{"formula": "HfSSe", "sg": "P3m1", "xc": "HSE06@PBE", "calculated lowest direct bandgap [eV]": 2.498}
{"formula": "hafnium zirconium titanium sulfide (HfZr2TiS8)", "sg": "Amm2, orthorhombic", "case": "nanosheet, 2L", "xc": "LDA", "calculated lowest direct bandgap [eV]": 0.981}